CdZn2S2Te (Imm2), Cu substituting for Zn, 25% Cu by PBEsol (remark: doubtful) → net μ_spin per cell 0.091 μB, largest local spin magnetic moment μ_spin 0.019 μB